Compound; Space group; Case; Method; Result
Mg3Ag2Te4; P-43m; -; PBE+D3(BJ); formation energy -0.46 eV/atom
MgHgCu; Imma, No. 74; -; LDA; density of states within about 0.2 eV of the Fermi level 0.315 states/eV per atom
MnFe2Pt3Ni6; Pmm2; +2.4% biaxial strain in the (100) plane; MACE-MPA-0 (machine-learned potential); "energy relative to the unstrained cell 10.96 meV/atom; mean in-plane stress, positive in tension 5.520 GPa"
breithauptite (NiSb); -; -; r²SCAN; "density of states within about 0.2 eV of the Fermi level 0.448 states/eV per atom; mean Fermi velocity 7.332 10⁵ m/s"